{"compound": "orthorhombic Sr4Ga12Al15Si", "space_group": "No. 44", "method": "DFT-PBEsol", "average DOS within approximately ±0.4 eV of the Fermi level [states/eV per atom]": 0.286}
{"compound": "hexagonal MoAl5", "space_group": "No. 182", "system": "Cd incorporated on the Mo sublattice, 1/6 substitution", "method": "DFT-PBEsol", "average DOS within approximately ±0.4 eV of the Fermi level [states/eV per atom]": 0.299}
{"compound": "monoclinic TiNbSi4", "space_group": "No. 12", "method": "DFT-PBEsol", "average DOS within approximately ±0.4 eV of the Fermi level [states/eV per atom]": 0.413, "Hill shear modulus [GPa]": 98.91, "Young's modulus (Voigt–Reuss–Hill average) [GPa]": 244.2, "Hill-averaged Poisson ratio": 0.234, "polycrystalline longitudinal sound velocity [km/s]": 7.630, "transverse acoustic velocity vT in polycrystalline form [km/s]": 4.494}
{"compound": "CaPtSb", "space_group": "Pnma", "method": "DFT-HSE06", "average DOS within approximately ±0.4 eV of the Fermi level [states/eV per atom]": 0.332}
{"compound": "trigonal V3Mo5N8", "space_group": "No. 164", "method": "DFT-r2SCAN", "average DOS within approximately ±0.4 eV of the Fermi level [states/eV per atom]": 0.476}
{"compound": "tetragonal Sc2CuGa2", "space_group": "No. 127", "system": "neutral Sc vacancy, 30-site supercell", "method": "HSEsol", "average DOS within approximately ±0.4 eV of the Fermi level [states/eV per atom]": 0.537}
{"compound": "ScFeGa3", "space_group": "Pm-3m", "system": "Si substituting for Ga (10-fold site), 1 in 18", "method": "DFT-r2SCAN", "average DOS within approximately ±0.4 eV of the Fermi level [states/eV per atom]": 0.456, "spin polarisation in the vicinity of the Fermi level [%]": -19.98, "total spin magnetic moment of the cell [μB]": 6.258, "largest on-site spin moment [μB]": 1.391}
{"compound": "Ge7SiC4", "space_group": "P3m1", "system": "neutral Ge vacancy (site 2 of 7), 36-atom cell", "method": "DFT-HSE06", "average DOS within approximately ±0.4 eV of the Fermi level [states/eV per atom]": 0.104}
{"compound": "cubic ZnInSn", "space_group": "No. 216", "system": "Li incorporated on the Zn sublattice, 1/8 substitution", "method": "DFT-HSE06", "average DOS within approximately ±0.4 eV of the Fermi level [states/eV per atom]": 0.362}
{"compound": "cubic LiCu3MnSe4", "space_group": "No. 215", "method": "DFT-PBEsol", "average DOS within approximately ±0.4 eV of the Fermi level [states/eV per atom]": 0.431, "spin polarisation in the vicinity of the Fermi level [%]": 84.36, "largest on-site spin moment [μB]": 3.066}
{"compound": "tetragonal Pt6AgSn", "space_group": "No. 123", "system": "Li incorporated on the Ag sublattice, 1/4 substitution", "method": "mBEEF", "average DOS within approximately ±0.4 eV of the Fermi level [states/eV per atom]": 0.783}
{"compound": "hexagonal Pt2Ni12Ge7", "space_group": "No. 174", "system": "In incorporated on the Ge sublattice (site 1 of 3), 1/14 substitution", "method": "DFT-r2SCAN", "average DOS within approximately ±0.4 eV of the Fermi level [states/eV per atom]": 0.486}